formula, space group, method, V/N [A^3/atom]
Ca₃AsClBr₂, P4/mmm, TM, 28.3
Au₂SiSe₃, Cmc2₁, PBEsol, 25.3